DFT results

| crystal | symmetry | system | theory | remark | result |
|---|---|---|---|---|---|
| tetragonal lanthanum vanadate (LaVO4) | I4_1/a | (001) slab, slab thickness = 11.9 Å | DFT (LDA) | doubtful: it includes the strain energy of another functional's geometry | surface energy per unit area 0.83 J/m² |
| monoclinic Cu1 O3 V1 | Cm | (010) slab, slab thickness = 9.4 Å | vdW-DF2 | - | EA 5.29 eV |